DFT results

formula  space group  theory  remark  formation enthalpy [eV atom⁻¹]
MoReS2Se2  P3m1, no. 156  DFT-r2SCAN  doubtful: it includes the strain energy of another functional's geometry  -0.52
AgHgN  P-6m2  revPBE+D3(BJ)+SOC  -  0.95